crystal; symmetry; case; functional; remark; result
BaMg2FeH8; P-3m1, No. 164; Ga substitutional on Mg, on 1 of 6 sublattice sites; DFT-HSE06; doubtful; "net spin magnetisation per cell 0.000 μB; maximum atom-resolved spin moment 0.000 μB"
HfTi4Al2C3; R-3m, No. 166; neutral Al-site vacancy, 40-atom host supercell; DFT-r2SCAN; -; "mean outward NN displacement Δr around the defect 0.011 Å; max. displacement of host atoms 0.074 Å"
CoAgAl; I4mm; -; DFT (LDA); -; "density of states within about 0.2 eV of the Fermi energy 0.488 states/eV per atom; average Fermi velocity 4.308 10⁵ m/s"
HfZr3S7Se; P3m1; -; HSE06+D3(BJ); -; "computed width of the largest electronic gap close to EF 1.199 eV; computed HOMO-LUMO energy gap ΔEHL 1.199 eV"
Pt3In8Ga; Pm-3m, No. 221; -; DFT-PBEsol; -; bulk modulus B 86 GPa
SrZnOTe(11-20) slab; P6_3mc, No. 186; 8.3 Å thick layer; DFT-r2SCAN; -; computed Eg^dir 3.013 eV
HfGe2; P3_212, No. 153; Ta substitutional on Hf, on 1 of 9 sublattice sites; r2SCAN+SOC; -; density of states within about 0.4 eV of the Fermi energy 0.319 states/eV per atom
AgCu2GaS4(110) slab; Pmn2_1, No. 31; 9.7 Å thick layer; DFT (LDA); -; density of states within about 0.2 eV of the Fermi energy 0.698 states/eV per atom
ScTaAu8; P4/m; -; DFT-r2SCAN; -; bulk modulus B 162 GPa
TaSi2; P3_212, No. 153; La substitutional on Ta, on 1 of 9 sublattice sites; r2SCAN+SOC; -; density of states within about 0.4 eV of the Fermi energy 0.270 states/eV per atom
Ta3B2As; P6_3/mmc, No. 194; neutral B-on-As antisite, 36-atom host supercell; N12; -; density of states within about 0.4 eV of the Fermi energy 0.301 states/eV per atom
Ta5Nb4Pd(110) slab; P4/mmm, No. 123; 9.3 Å thick layer; DFT-r2SCAN; -; surface energy σ 2.3 J/m^2
Ca3CrN3; Cmcm; (001) surface, 10.0 Å film; r2SCAN+rVV10; -; ionisation energy 3.3 eV
tetragonal Ba2CaReO6(100) slab; -; 8.8 Å thick layer; DFT-HSE06; -; workfunction 2.8 eV
Sn5CGe4; I-4, No. 82; -; PET-MAD-S 1.6 (machine-learned potential); -; V/N 26 Å3/atom
PdNi2P; Cmcm; (010) surface, 8.3 Å film; PBEsol+DMFT; -; computed bandgap 0.0 eV
VCo3; Pm-3m; (311) surface, 5.2 Å film; DFT-r2SCAN; doubtful; workfunction 4.3 eV
PbCd3SeS3; Cm, No. 8; -; DFT-r2SCAN; -; "ρ_calc 5.528 g cm⁻³; avg. NN distance rNN 2.584 Å; a-axis length 15.12 Å; b lattice parameter 4.304 Å; length of lattice vector c 7.007 Å; angle β between the conventional lattice vectors a and c 108.5 °"
Rb2SnBr2Cl4; I4/mmm, No. 139; -; DFT-r2SCAN; -; "ρ_calc 3.502 g cm⁻³; avg. NN distance rNN 2.760 Å; a-axis length 7.350 Å; length of lattice vector c 10.38 Å; average nearest-neighbor distance for bromine atoms 2.604 Å; average nearest-neighbor distance for chlorine atoms 2.456 Å"
In4Ga2N5As; P1, No. 1; neutral Ga-on-In antisite (site 1 of 4), vs. pure elements, 24 atoms/cell; BEEF-vdW; doubtful: it includes the strain energy of another functional's geometry; E_f -1.1 eV
CaZn2GaAl; I-4m2, No. 119; In substitutional on Zn, on 1 of 10 sublattice sites; DFT-r2SCAN; -; "a-axis length 4.094 Å; length of lattice vector c 11.46 Å; average of the 5 shortest interatomic distances from the doping site 2.723 Å; change in average atomic volume 2.324 %"
Ba2SmCu3O6; P4/mmm, No. 123; Cl substitutional on O (5-fold site), on 1 of 24 sublattice sites; DFT-PBEsol; -; "density of states within about 0.4 eV of the Fermi energy 0.703 states/eV per atom; spin polarization near the Fermi level 60.28 %; maximum atom-resolved spin moment 4.992 μB"
TiHf4NbC6; P3m1, No. 156; neutral Nb-on-Ti antisite, 48-atom host supercell; DFT-r2SCAN; -; density of states within about 0.4 eV of the Fermi energy 0.190 states/eV per atom
Hf3RhCu2; -; thin (110)-oriented layer, ~9 Å slab cut parallel to {110} of the cubic parent structure, with Au occupying the outermost Cu sites; DFT-HSE06; -; workfunction 4.2 eV
Y2BiSbO8(010) slab; Cmmm, No. 65; 7.2 Å thick layer; DFT (LDA); doubtful: it includes the strain energy of another functional's geometry; surface energy σ 0.7 J/m^2
Ru3Ag2Cu2; P-1; -; DFT-HSE06; -; V/N 14 Å3/atom
NbSi7N8O4; P1, No. 1; near pair; HISS; -; computed HOMO-LUMO energy gap ΔEHL 2.555 eV
Hg3ZnSTe3; R3m, No. 160; -; DFT-HSE06; -; "computed width of the largest electronic gap close to EF 0.545 eV; computed HOMO-LUMO energy gap ΔEHL 0.545 eV"
La2AgCu(110) slab; P4/mmm, No. 123; 10.5 Å thick layer; r2SCAN+SOC; -; computed bandgap 0.0 eV
Sr2ZnGeN(010) slab; P2_1/m, No. 11; 9.4 Å thick layer; DFT-HSE06; -; workfunction 3.3 eV
In2Ga2Al3N7; R3m, No. 160; -; DFT (LDA); doubtful: it includes the strain energy of another functional's geometry; formation energy per atom -1.0 eV per atom
SrPd4Si2; P42/mnm; (001) surface, 5.6 Å film; HSE12s; -; computed bandgap 0.0 eV